First-principles data

With BEEF-vdW, we obtain for the neutral point defect Va_S (site 1 of 7) in Mo2Re2S7Se [No. 6] (24-site supercell) an electronic density of states near the Fermi level (within about 0.4 eV) of 0.383 states/eV per atom.
Calculations on the neutral point defect Va_Ti (next to 4 Co, 6 Ti and 4 Zn) in CoTi4Zn3 [No. 123] (32-site supercell) with r2SCAN+rVV10 (remark: doubtful: a missing or small moment may come from starting with too little spin, or none) yield an electronic density of states near the Fermi level (within about 0.4 eV) of 0.856 states/eV per atom.